First-principles data

Compound & Space group & System & Functional & Remark & Result \\
\hline
o-Hf₀.₅Zr₀.₅O₂(100) on a-SiO₂ & - & Zr atom (bonded to 6 O at 2.05 to 2.22 Å and 1 Cl at 2.40 Å; bonded to the added Cl; 1.7 Å into the orthorhombic Hf0.5Zr0.5O2 from the interface) at an O vacancy with added Cl (charge +1; 0.6 Å into the orthorhombic Hf0.5Zr0.5O2 from the interface) in a stack & HSE06 ΔSCF & atoms' shifts narrowly missed their lab check; one small model of the interface; the alloy is an ordered stand-in & Zr 3d core-level shift vs. the average line in pristine orthorhombic Hf₀.₅Zr₀.₅O₂ 0.09 eV \\
a-ZrO₂/a-Al₂O₃ stack & - & Zr atom (bonded to 6 O at 1.94 to 2.49 Å; 2.6 Å from the defect's centre; 0.5 Å into the amorphous ZrO2 from the interface) at an O vacancy (charge +2; 2.0 Å into the amorphous Al2O3 from the interface) in a stack & PBEsol ΔSCF on HSE06 geometries & atoms' shifts narrowly missed their lab check; one small model of the interface; includes a wider rearrangement of the stack & Zr 3d core-electron binding energy shift (ΔCEBE), zeroed at the interior average of the amorphous ZrO₂ film without the defect 0.39 eV; Zr 3d initial-state shift with respect to the average binding energy in the interior of the amorphous ZrO₂ without the defect 0.21 eV; Zr 3d final-state shift, referenced to the mean peak position in the interior of the pristine amorphous ZrO₂ 0.18 eV \\
ZrO₂ on SiO₂/Si(001) & - & Zr atom (bonded to 5 O at 1.98 to 2.20 Å; 8.6 Å from the defect's centre; 0.7 Å into the amorphous SiO2 from the SiO2/ZrO2 interface nearest the channel's upper face) at interstitial H (charge +1; 0.9 Å into the Si from the Si/SiO2 interface at the channel's upper face) in a stack & PBEsol ΔSCF on HSE06 geometries & atoms' shifts narrowly missed their lab check; one small model of the interface; a final state kept from drawing electrons into an empty level; includes this model's interface dipole & Zr 3d core-electron binding energy shift (ΔCEBE), zeroed at the interior average of the amorphous ZrO₂ film without the defect 0.68 eV; Zr 3d initial-state shift with respect to the average binding energy in the interior of the amorphous ZrO₂ without the defect 0.41 eV; Zr 3d final-state shift, referenced to the mean peak position in the interior of the pristine amorphous ZrO₂ 0.27 eV \\
monoclinic ZrO2 & P21/c & C on O's site next to La on Zr's site, charge -1, on the O site with 4 Zr at 2.15 to 2.27 Å, atom: Zr with 6 O at 2.04 to 2.40 Å and 1 C at 2.10 Å, 2.1 Å from the defect & r2SCAN ΔSCF & such values missed their lab check, which had only other elements & change in zirconium 3d binding energy from its perfect-crystal value -1.32 eV; initial-state term of ΔEB(Zr 3d) (defective minus perfect crystal) -1.03 eV; final-state contribution to the Zr 3d core-level shift relative to the perfect crystal -0.29 eV \\
HfZrO4 & Pc & C on O's site next to La on Hf's site, polar orthorhombic phase, Hf and Zr in alternate (001) planes, charge +1, on the O site with 2 Hf at 2.12 to 2.24 Å and 2 Zr at 2.15 to 2.26 Å, atom: Zr with 6 O at 2.04 to 2.22 Å and 1 C at 2.36 Å, 2.4 Å from the defect & r2SCAN ΔSCF & such values missed their lab check, which had only other elements & change in zirconium 3d binding energy from its perfect-crystal value -0.49 eV; initial-state term of ΔEB(Zr 3d) (defective minus perfect crystal) -0.23 eV; final-state contribution to the Zr 3d core-level shift relative to the perfect crystal -0.26 eV \\
zircon (O₄SiZr) & - & pair made of nitrogen replacing oxygen and nitrogen replacing oxygen, charge 0, atom: Zr with 2 N at 2.07 to 2.24 Å and 6 O at 2.10 to 2.41 Å, 2.1 Å from the defect & r2SCAN ΔSCF & such values missed their lab check, which had only other elements & change in zirconium 3d binding energy from its perfect-crystal value -1.08 eV; initial-state term of ΔEB(Zr 3d) (defective minus perfect crystal) -0.92 eV; final-state contribution to the Zr 3d core-level shift relative to the perfect crystal -0.16 eV \\
wurtzite AlN & P63mc & Ca on Al's site next to Zr on Al's site, charge 0, atom: Zr with 5 N at 2.00 to 2.82 Å, part of the defect & HSE06 ΔSCF on r2SCAN geometries & such values missed their lab check, which had only other elements & Zr 3d XPS chemical shift vs. Zr on the Al site (q = +1) -0.75 eV \\
hexagonal La₂O₃ & P3̄m1, No. 164 & zirconium replacing lanthanum, charge -1, atom: Zr with 5 O at 2.07 to 2.24 Å, part of the defect & PBEsol ΔSCF on r2SCAN geometries & such values missed their lab check, which had only other elements & Zr 3d XPS chemical shift vs. Zr on the La site (q = +1) -1.54 eV \\